amorphous SiO2 with 4.1×10¹⁴ OH/cm², reaction O-H* + Mo(cht)(CO)3 → O-Mo(CO)3(cht·H)* (Mo(cht)(CO)3 = tricarbonyl(cycloheptatriene)molybdenum) at a full inhibitor layer of bis(dimethylamino)dimethylsilane (bound by SiMe2(NMe2)2 + H* → SiC4H12N* + C2H7N; 2.1 per nm²), lateral cell area: 1.45 nm² by rev-vdW-DF2//r2SCAN+rVV10 (remark: not checked against measurements; one patch of a glass that a learned potential made; the slab has a lower form) => ΔE‡ relative to the separated reactants 1.10 eV, surface reaction barrier starting from the adsorbed state 1.88 eV, ETS(inhibited) − ETS(uninhibited), each at its best site 1.06 eV, reaction energy from the separated reactants to the adsorbed products 0.51 eV